rev-vdW-DF2//r²SCAN+rVV10 gives the reaction Ga(CH3)3(g) → Ga(CH3)2* + CH3* (dissociative adsorption) at two bonded surface atoms (bare Si and bare Si) on Si(110) surface with all other surface sites capped by H (in-plane supercell area 1.25 nm²) (remark: not checked against measurements) an E_ads of the unreacted molecule (negative = bound) of -0.66 eV and a reaction energy from separated reactants to product of -2.64 eV.
ωB97M-V//r²SCAN+rVV10 predicts that the ligand transfer F* + Al(CH3)3 → CH3* + AlF(CH3)2, which hands CH3 to a top Si atom (originally bonded to 3 O and 1 F) on (101) surface of α-cristobalite SiO₂ with 4.9 F/nm² (1.63 nm² slab cell) (remark: not checked against measurements) has an adsorption energy E_ads prior to reaction, with negative values for exothermic adsorption of -0.49 eV, a net reaction energy including product desorption, relative to the separated reactants of -0.77 eV, an E(adsorbed products) − E(separated reactants) of -1.43 eV and a product desorption energy of 0.66 eV.